First-principles data

## ordered Cd₀.₆Hg₀.₄S₀.₈Te₀.₂ (space group Imm2)
HSE06 results
E_f: -0.50 eV atom⁻¹

## ZnCoTaSc (space group P4mm)
MS1 results
remark: doubtful: it includes the strain energy of another functional's geometry
E_f: -0.16 eV atom⁻¹